Computed values

PET-OMat-S (machine-learned potential) gives ordered Sn0.25Ge0.75 (10-10) (No. 164) (slab thickness 10.8 Å, H-passivated) a surface energy relative to the bulk and H2 molecules of 0.231 J/m². MACE-MPA-0 (machine-learned potential) gives ordered Ge0.25Si0.75 (100) (No. 12) (slab thickness 12.7 Å, H-passivated) a surface energy relative to the bulk and H2 molecules of 0.113 J/m².